First-principles data

With r2SCAN+rVV10, we obtain for Y4CoPd(110) (C2/c, #15) (slab thickness = 12.7 Å) a γ_surf of 1.1 J/m².
Calculations on Ta5Nb4Ru(101) (P4/mmm, #123) (slab thickness = 9.5 Å) with PET-MAD-S 1.6 (machine-learned potential) yield a γ_surf of 2.8 J/m².
With GGA-PBEsol, we obtain for the (100) surface of BaAgCuSb2 (P4/nmm) (7.1 Å film) a γ_surf of 0.7 J/m².
Calculations on TaNbCo(110) (Fmmm, #69) (slab thickness = 8.5 Å) with MACE-MPA-0 (machine-learned potential) yield a γ_surf of 2.5 J/m².